Formula; Symmetry; Method; me* [m_0]
Cr2LiCs3Cl9; C2/m; r²SCAN+U+rVV10; 0.84
InLaSr2Te4; P2/m; r²SCAN+rVV10; 0.48
Na2IrO6H6; P-1; r²SCAN+rVV10; 44.00
CaCl2·4H2O; P-1; r²SCAN+rVV10; 0.45
V3AsO9; Cc; r²SCAN; 2.40
Al5Y9S21; R3; r²SCAN; 1.90
Re2Tl3NBr10; I4/mmm; r²SCAN+rVV10; 3.70
LiHgI; Cmcm; r²SCAN+rVV10; 0.64
ScSrLiBr6; P-31c; r²SCAN+rVV10; 14.00
Lu2ZnO4; Fd-3m; r²SCAN; 0.34
Sr3Te2S; P-3m1; r²SCAN+rVV10; 0.38
LiV3O12Te2; P-1; r²SCAN; 3.70
C11H15N5OS2; P-1; r²SCAN+rVV10; 24.00
NiScLiSi; F-43m; r²SCAN; 0.94
Sr8As5Cl; I-4; r²SCAN+rVV10; 0.33
TcAgLi2F8; Cmmm; r²SCAN; 5.40
Mg3Na2H8; C2/m; r²SCAN; 0.56
Li5Br4Cl; P3m1; r²SCAN; 0.63
ZnSrF4; P21/c; r²SCAN; 0.54
ZnHgMg2S4; I-42m; r²SCAN; 0.24
Ra2Cu2CmNbO8; P4/mmm; r²SCAN; 1.00
CaMnO3; Cmcm; r²SCAN+U; 0.73
ThH2I2; R-3m; r²SCAN+rVV10; 2.70
IrBiO4; P21/c; HSE; 1.00